Calculated properties

DFT-r2SCAN predicts that Sc5Ga7O18 [P31m] has a density of 5.14 g/cm³, an energy above competing phases of 27 meV/atom and a cohesive energy of 5.84 eV/atom.

r²SCAN+rVV10 predicts that Mg3PCl3 [Pm-3m] has a density of 2.49 g/cm³, an energy above competing phases of 44 meV/atom and a cohesive energy of 3.53 eV/atom.

DFT-r2SCAN gives trigonal CuNi$_3$Sn$_3$Zr$_3$ [P3m1, trigonal] a density of 8.11 g/cm³, an energy above competing phases of 93 meV/atom, a cohesive energy of 5.06 eV/atom and a states at Fermi level of 0.25 per eV per atom.

r²SCAN+rVV10 predicts that rhombohedral NaSmTe$_2$ [R$\bar{3}$m, rhombohedral] has a density of 5.50 g/cm³ and an energy above competing phases of -94 meV/atom.